First-principles data

r²SCAN run on amorphous InGaZnO4, In atom (bonded to 5 O; 3.78 Å from the defect) at interstitial H (charge -1; as H on metal; nearest metals In at 1.9 Å, In at 2.0 Å, Zn at 3.3 Å, Zn at 3.3 Å and Ga at 3.3 Å) (remark: such values missed their lab check, which had only other elements; a learned potential made the glass; usually not the lowest form at this charge) finished: quadrupole coupling C_Q of ¹¹⁵In = -304 MHz, field-gradient asymmetry η = 0.43